Computed values

Zr3PdN (Cmcm) was studied in r2SCAN, where its elastic stiffness constant C11 equals 287 GPa, its elastic stiffness constant C12 equals 120 GPa, its elastic stiffness constant C13 equals 108 GPa, its elastic stiffness constant C22 equals 234 GPa, its elastic stiffness constant C23 equals 106 GPa and its elastic stiffness constant C33 equals 281 GPa.

Within r2SCAN, tetragonal lanthanum cobalt rhodium phosphide La2CoRh4P3 (P-4m2) is found to have an elastic stiffness constant C11 of 244 GPa, an elastic stiffness constant C12 of 104 GPa, an elastic stiffness constant C13 of 126 GPa, an elastic stiffness constant C33 of 247 GPa, an elastic stiffness constant C44 of 81.8 GPa and an elastic stiffness constant C66 of 44.4 GPa.

Ti7MoN8 (Fm-3m) was studied in r2SCAN, where its elastic stiffness constant C11 equals 633 GPa, its elastic stiffness constant C12 equals 142 GPa and its elastic stiffness constant C44 equals 161 GPa.

Within r2SCAN, trigonal magnesium aluminum silicide MgAl2Si2 (P-3m1) is found to have an elastic stiffness constant C11 of 151 GPa, an elastic stiffness constant C12 of 53.8 GPa, an elastic stiffness constant C13 of 31.6 GPa, an elastic stiffness constant C33 of 108 GPa, an elastic stiffness constant C44 of 29.6 GPa and an elastic stiffness constant C14 of 4.0 GPa.

Within r2SCAN+U+rVV10, monoclinic Mn(BF4)2 (C2/m) (remark: elastically unstable) is found to have an elastic stiffness constant C11 of 53.7 GPa, an elastic stiffness constant C12 of 11.5 GPa, an elastic stiffness constant C13 of 28.5 GPa, an elastic stiffness constant C22 of 26.7 GPa, an elastic stiffness constant C23 of 25.5 GPa and an elastic stiffness constant C33 of 107 GPa.

Within r2SCAN, triclinic Ag8AlSn2 intermetallic (P-1) is found to have an elastic stiffness constant C45 of 8.4 GPa, an elastic stiffness constant C46 of 5.3 GPa and an elastic stiffness constant C56 of 3.8 GPa.

Within r2SCAN, triclinic Ag2Zn6Ga3 intermetallic (P-1) is found to have an elastic stiffness constant C11 of 81.6 GPa, an elastic stiffness constant C12 of 58.1 GPa, an elastic stiffness constant C13 of 58.9 GPa, an elastic stiffness constant C22 of 150 GPa, an elastic stiffness constant C23 of 73.6 GPa and an elastic stiffness constant C33 of 139 GPa.

monoclinic Ba2Mn(PO4)2 (P21/c) was studied in r2SCAN+U, where its elastic stiffness constant C46 equals 5.4 GPa.

tetragonal Tl3PbBr5 was studied in r2SCAN+rVV10, where its elastic stiffness constant C16 equals -0.5 GPa.

monoclinic KBCl4 (P21/m) was studied in r2SCAN+rVV10, where its elastic stiffness constant C44 equals 2.0 GPa, its elastic stiffness constant C55 equals 10.9 GPa, its elastic stiffness constant C66 equals 1.8 GPa, its elastic stiffness constant C15 equals 0.2 GPa, its elastic stiffness constant C25 equals -1.4 GPa and its elastic stiffness constant C35 equals 1.6 GPa.

Within r2SCAN, HfAuZn2 (Cmcm) is found to have an elastic stiffness constant C44 of 54.9 GPa, an elastic stiffness constant C55 of 95.6 GPa and an elastic stiffness constant C66 of 48.6 GPa.

Within r2SCAN, monoclinic Ti8NbMo2 intermetallic (C2/m) is found to have an elastic stiffness constant C46 of -1.6 GPa.

Ta2Ni9Sn (P4/mmm) was studied in r2SCAN, where its elastic stiffness constant C11 equals 302 GPa, its elastic stiffness constant C12 equals 176 GPa, its elastic stiffness constant C13 equals 169 GPa, its elastic stiffness constant C33 equals 289 GPa, its elastic stiffness constant C44 equals 101 GPa and its elastic stiffness constant C66 equals 120 GPa.

Within r2SCAN, tetragonal Zr2TiAl intermetallic (P4/mmm) is found to have an elastic stiffness constant C11 of 130 GPa, an elastic stiffness constant C12 of 55.7 GPa, an elastic stiffness constant C13 of 90.3 GPa, an elastic stiffness constant C33 of 138 GPa, an elastic stiffness constant C44 of 83.1 GPa and an elastic stiffness constant C66 of 56.5 GPa.

Within r2SCAN, orthorhombic HfTa2Ru intermetallic (Immm) is found to have an elastic stiffness constant C11 of 360 GPa, an elastic stiffness constant C12 of 156 GPa, an elastic stiffness constant C13 of 111 GPa, an elastic stiffness constant C22 of 363 GPa, an elastic stiffness constant C23 of 130 GPa and an elastic stiffness constant C33 of 329 GPa.

orthorhombic niobium gold carbide Nb3AuC (Cmcm) was studied in r2SCAN, where its elastic stiffness constant C11 equals 276 GPa, its elastic stiffness constant C12 equals 166 GPa, its elastic stiffness constant C13 equals 194 GPa, its elastic stiffness constant C22 equals 275 GPa, its elastic stiffness constant C23 equals 144 GPa and its elastic stiffness constant C33 equals 341 GPa.